Computed values

* RbAgTiBr6 in P312: r2SCAN+rVV10 density of states effective mass for electrons 3.9 m_e, conduction band effective density of states N_c at 300 K 2e+20 cm^-3, energy of the next conduction band above the lowest one 0.10 eV, valence-band hole effective mass 6.4 m_e, valence-band density-of-states effective mass 8.2 m_e, valence-band effective DOS at 300 K 5.9e+20 cm^-3
* C5H9N3O in P21/c: r2SCAN+rVV10 density of states effective mass for electrons 9.3 m_e, conduction band effective density of states N_c at 300 K 7.1e+20 cm^-3, energy of the next conduction band above the lowest one 0.00 eV, valence-band hole effective mass 17 m_e, valence-band density-of-states effective mass 13 m_e, valence-band effective DOS at 300 K 1.1e+21 cm^-3
* Rb2SnBr2Cl4 in I4/mmm: r2SCAN+rVV10 density of states effective mass for electrons 0.43 m_e, conduction band effective density of states N_c at 300 K 7.2e+18 cm^-3, energy of the next conduction band above the lowest one 3.58 eV, valence-band hole effective mass 1.6 m_e, valence-band density-of-states effective mass 4.3 m_e, valence-band effective DOS at 300 K 2.2e+20 cm^-3
* CsZnNpTe3 in Cmcm: r2SCAN+rVV10 density of states effective mass for electrons 0.58 m_e, conduction band effective density of states N_c at 300 K 1.1e+19 cm^-3, energy of the next same-spin conduction band above the lowest conduction band 0.20 eV, opposite-spin CB edge relative to the overall CB minimum 0.29 eV, valence-band hole effective mass 0.60 m_e, valence-band density-of-states effective mass 1.3 m_e
* potassium aluminum tetrafluoride in P4/mbm: r²SCAN density of states effective mass for electrons 0.54 m_e, conduction band effective density of states N_c at 300 K 1e+19 cm^-3, energy of the next conduction band above the lowest one 2.12 eV, valence-band hole effective mass 7.2 m_e, valence-band density-of-states effective mass 18 m_e, valence-band effective DOS at 300 K 1.8e+21 cm^-3
* Mg2SeBr2 in P-3m1: r2SCAN+rVV10 density of states effective mass for electrons 1.0 m_e, conduction band effective density of states N_c at 300 K 2.5e+19 cm^-3, energy of the next conduction band above the lowest one 1.71 eV, valence-band hole effective mass 1.2 m_e, valence-band density-of-states effective mass 3.6 m_e, valence-band effective DOS at 300 K 1.7e+20 cm^-3
* Cs4Y3NpSe8 in R-3m: r2SCAN+rVV10 density of states effective mass for electrons 0.55 m_e, conduction band effective density of states N_c at 300 K 1e+19 cm^-3, energy of the next same-spin conduction band above the lowest conduction band 0.01 eV, opposite-spin CB edge relative to the overall CB minimum 0.10 eV, valence-band hole effective mass 2.3 m_e, valence-band density-of-states effective mass 1.5 m_e
* In2WO6 in Pnnm: r²SCAN density of states effective mass for electrons 1.7 m_e, conduction band effective density of states N_c at 300 K 5.5e+19 cm^-3, energy of the next conduction band above the lowest one 0.00 eV, valence-band hole effective mass 6.0 m_e, valence-band density-of-states effective mass 11 m_e, valence-band effective DOS at 300 K 9.5e+20 cm^-3
* SrCa2SnBr8 in P2/m: r2SCAN+rVV10 density of states effective mass for electrons 5.1 m_e, conduction band effective density of states N_c at 300 K 2.9e+20 cm^-3, energy of the next conduction band above the lowest one 0.12 eV, valence-band hole effective mass 1.1 m_e, valence-band density-of-states effective mass 1.3 m_e, valence-band effective DOS at 300 K 3.6e+19 cm^-3
* LiUO2(PO4)·4H2O in P4/n: r2SCAN+rVV10 density of states effective mass for electrons 43 m_e, conduction band effective density of states N_c at 300 K 7.1e+21 cm^-3, energy of the next conduction band above the lowest one 0.00 eV, valence-band hole effective mass 9.8 m_e, valence-band density-of-states effective mass 15 m_e, valence-band effective DOS at 300 K 1.5e+21 cm^-3
* KCrF6 in R-3: r2SCAN+U density of states effective mass for electrons 13 m_e, conduction band effective density of states N_c at 300 K 1.2e+21 cm^-3, energy of the next same-spin conduction band above the lowest conduction band 0.00 eV, opposite-spin CB edge relative to the overall CB minimum 0.91 eV, valence-band hole effective mass 15 m_e, valence-band density-of-states effective mass 11 m_e
* Rb2KH3 in Immm: r2SCAN+rVV10 density of states effective mass for electrons 1.0 m_e, conduction band effective density of states N_c at 300 K 2.6e+19 cm^-3, energy of the next conduction band above the lowest one 0.70 eV, valence-band hole effective mass 1.3 m_e, valence-band density-of-states effective mass 4.0 m_e, valence-band effective DOS at 300 K 2e+20 cm^-3
* Cs2Ce2HfSe6 in C2/m: r2SCAN+rVV10 density of states effective mass for electrons 1.1 m_e, conduction band effective density of states N_c at 300 K 2.9e+19 cm^-3, energy of the next same-spin conduction band above the lowest conduction band 0.15 eV, valence-band density-of-states effective mass 32 m_e, valence-band effective DOS at 300 K 4.6e+21 cm^-3, energy separation to the next valence band of the same spin 1.45 eV
* Li2Tl3Br5 in Immm: r2SCAN+rVV10 density of states effective mass for electrons 1.3 m_e, conduction band effective density of states N_c at 300 K 3.7e+19 cm^-3, energy of the next conduction band above the lowest one 0.07 eV, valence-band hole effective mass 0.78 m_e, valence-band density-of-states effective mass 1.5 m_e, valence-band effective DOS at 300 K 4.4e+19 cm^-3
* Cs2RaNb2O7 in C2/m: r²SCAN density of states effective mass for electrons 2.0 m_e, conduction band effective density of states N_c at 300 K 7.1e+19 cm^-3, energy of the next conduction band above the lowest one 0.05 eV, valence-band hole effective mass 3.7 m_e, valence-band density-of-states effective mass 6.1 m_e, valence-band effective DOS at 300 K 3.8e+20 cm^-3
* Li2MnBr5 in Cm: r2SCAN+U+rVV10 density of states effective mass for electrons 1.7 m_e, conduction band effective density of states N_c at 300 K 5.6e+19 cm^-3, energy of the next same-spin conduction band above the lowest conduction band 2.84 eV, valence-band hole effective mass 2.1 m_e, valence-band density-of-states effective mass 3.3 m_e, valence-band effective DOS at 300 K 1.5e+20 cm^-3
* KHg2RhF8 in P2/m: r²SCAN density of states effective mass for electrons 0.73 m_e, conduction band effective density of states N_c at 300 K 1.6e+19 cm^-3, energy of the next conduction band above the lowest one 1.41 eV, valence-band hole effective mass 10 m_e, valence-band density-of-states effective mass 14 m_e, valence-band effective DOS at 300 K 1.3e+21 cm^-3
* Na2PtH8 in C2/m: r²SCAN density of states effective mass for electrons 2.3 m_e, conduction band effective density of states N_c at 300 K 9e+19 cm^-3, energy of the next conduction band above the lowest one 0.95 eV, valence-band hole effective mass 1.3 m_e, valence-band density-of-states effective mass 4.8 m_e, valence-band effective DOS at 300 K 2.6e+20 cm^-3
* TlNbF6 in Fm-3m: r²SCAN density of states effective mass for electrons 38 m_e, conduction band effective density of states N_c at 300 K 6e+21 cm^-3, energy of the next conduction band above the lowest one 0.00 eV, valence-band hole effective mass 1.2 m_e, valence-band density-of-states effective mass 2.8 m_e, valence-band effective DOS at 300 K 1.2e+20 cm^-3
* NaCa2MnCl8 in P2/m: r2SCAN+U+rVV10 density of states effective mass for electrons 14 m_e, conduction band effective density of states N_c at 300 K 1.3e+21 cm^-3, energy of the next same-spin conduction band above the lowest conduction band 2.55 eV, valence-band hole effective mass 18 m_e, valence-band density-of-states effective mass 11 m_e, valence-band effective DOS at 300 K 9.7e+20 cm^-3
* CuPCl in R-3m: r2SCAN+rVV10 density of states effective mass for electrons 2.5 m_e, conduction band effective density of states N_c at 300 K 1e+20 cm^-3, energy of the next conduction band above the lowest one 1.43 eV, valence-band hole effective mass 1.4 m_e, valence-band density-of-states effective mass 4.6 m_e, valence-band effective DOS at 300 K 2.5e+20 cm^-3
* C12H17ClO3 in P-1: r2SCAN+rVV10 density of states effective mass for electrons 12 m_e, conduction band effective density of states N_c at 300 K 1e+21 cm^-3, energy of the next conduction band above the lowest one 0.00 eV, valence-band hole effective mass 30 m_e, valence-band density-of-states effective mass 19 m_e, valence-band effective DOS at 300 K 2.1e+21 cm^-3
* KBeGaBr4 in P21/m: r2SCAN+rVV10 density of states effective mass for electrons 1.9 m_e, conduction band effective density of states N_c at 300 K 6.7e+19 cm^-3, energy of the next conduction band above the lowest one 0.08 eV, valence-band hole effective mass 2.0 m_e, valence-band density-of-states effective mass 2.8 m_e, valence-band effective DOS at 300 K 1.2e+20 cm^-3
* RaCa2In6O12 in P-6: r²SCAN density of states effective mass for electrons 0.26 m_e, conduction band effective density of states N_c at 300 K 3.3e+18 cm^-3, energy of the next conduction band above the lowest one 1.59 eV, valence-band hole effective mass 6.1 m_e, valence-band density-of-states effective mass 16 m_e, valence-band effective DOS at 300 K 1.6e+21 cm^-3